In2Al3As4P (Imm2) by HSEsol (remark: doubtful: it includes the strain energy of another functional's geometry) -> energy of mixing from In2Al3P5 and In2Al3As5 in the Imm2 structure 0.844 meV/atom